According to DFT (PBE), a neutral Hf vacancy in HfSiO4 (space group I41/amd) (36-atom cell) has a mean outward shift of the defect site's first shell of neighbours of 0.144 Å and a largest shift of a host atom of 0.186 Å.
At the DFT-LDA level, an atomically thin sheet of Ge3 S1 Se1 Te1 (remark: doubtful) shows an electron affinity of 5.84 eV.
According to rVV10, Hf1 S2 Se2 Te2 Zr2 (space group C2, monoclinic) has a density of states within about 0.4 eV of the Fermi level of 0.160 states/eV per atom.
At the DFT (PBE) level, C substituting for N (site 3 of 8) in Ge2Sn3SiN8 (space group Pm) (12.5% C) shows a net spin moment of the cell of 1 μB and a largest spin moment on one atom of 0.377 μB.
At the DFT (PBEsol) level, a Sb substitutional on Sn in Ge4 Si1 Sn1 (space group P3m1, trigonal) (1 in 4) (remark: doubtful) shows a substitution energy of 0.45 eV.
According to DFT (PBE), a sheet of TiSeTe has a lattice constant a of 3.656 Å and a height between the outermost atoms of 3.265 Å.
At the r2SCAN meta-GGA level, an Al substitutional on Ga (next to 3 As and 1 Sb) in CuPt-ordered Ga2AsSb (space group R3m, rhombohedral) (1 in 14) shows a density of states within about 0.4 eV of the Fermi level of 0.018 states/eV per atom.
In the lab, SiO2 (amorphous) shows a mean surface energy of 0.27 J/m² (surface enthalpy). According to DFT-LDA, the (110) facet of silicon(IV) oxide (space group C222_1, orthorhombic) (12.9 Å film) has a surface energy of 1.84 J/m².